Q: What does r²SCAN give for the dilute limit of Se doping in epsilon-TaN in P-62m, no. 189?
A: The heat of solution of selenium on the nitrogen sublattice is 4.22 eV, the heat of solution of selenium on the nitrogen sublattice at the solubility limit is 5.44 eV and the misfit volume of substitutional selenium on the nitrogen sublattice is 15.3 Å^3.